LiNpAsO (space group P4/nmm) by DFT (r2SCAN) → Js 0.53 T, spin polarization P at the Fermi energy 47 %
CrAu3 intermetallic (space group I4/mmm) by DFT (r2SCAN) → nearest-neighbour bond length d(Cr–Au) 2.85 angstrom, distance between nearest gold atoms 2.86 angstrom
SrCuAsF (space group P4/nmm) by DFT (r2SCAN) → cell volume per atom 18.1 A^3/atom
Li4Zn2F9 (space group P-3c1) by DFT (r2SCAN) → nearest-neighbour bond length d(Zn–F) 1.92 angstrom, nearest-neighbour bond length d(Li–F) 1.96 angstrom
W3MoSe4S4 (space group P-6m2) by r²SCAN+rVV10 → hole effective mass mh* in the (001) plane 0.70 m_0, c-axis hole mass mh,c 2.3 m_0
HfNb3Mn8 intermetallic (space group Cm) by DFT (r2SCAN) → elastic stiffness C44 96.1 GPa, elastic stiffness C55 93.2 GPa, elastic stiffness C66 103 GPa, elastic stiffness C15 0.7 GPa, elastic stiffness C25 3.0 GPa, elastic stiffness C35 3.2 GPa
SrLa2Pd2 intermetallic (space group P4/mbm) by DFT (r2SCAN) → partial DOS of Sr 4d states at EF per eV and Sr atom 0.74, partial DOS of La 5d states at EF per eV and La atom 1.08, partial DOS of La 4f states at EF per eV and La atom 0.12, partial DOS of Pd 4d states at EF per eV and Pd atom 0.10
SrSn2Te3 (strontium tin telluride) (space group P-3m1) by r²SCAN+rVV10 → rate of change of the band gap with pressure -41.7 meV/GPa, calculated band gap volume deformation potential 1.77 eV, calculated aV (lowest direct gap) 1.77 eV, bulk modulus 42.5 GPa